Task: estimate the DFT (r2SCAN) result for Ca on Al's site next to Si on Al's site in α-Al2O3 (R-3c) (charge -2, C1 symmetry).
Answer: interatomic distance d_Si–O from the defect Si, averaged over 2 adjacent O atoms 1.684 Å and net spin magnetic moment 0 μ_B

Task: estimate the HSE06 at r2SCAN's lattice result for the Si_La–F_O complex in hexagonal lanthana (P-3m1, trigonal) (0 charge state, O site with coordination number 4, point group C1, pseudo-Cs).
Answer: interatomic distance d_Si–O from the defect Si, averaged over 2 adjacent O atoms 1.727 Å and interatomic distance d_F–La from the defect F, averaged over 3 adjacent La atoms 2.466 Å